With r2SCAN+rVV10, we obtain for a free-standing α-PbO₂-type (Pbcn) TiO₂(001) slab with 6 cation layers (2×1 slab with H₂O adsorbed on both sides, 3 per 50 Å² on each, indexed to a 4.5 × 5.5 × 4.9 Å cell) (remark: not checked against measurements) a mean cation Bader charge QB in cation layer 1 from the surface, averaged over the upper and lower faces of 2.34 e, a mean cation Bader charge QB in cation layer 2 from the surface, averaged over the upper and lower faces of 2.34 e and a mean cation Bader charge QB in cation layer 3 from the surface, averaged over the upper and lower faces of 2.35 e.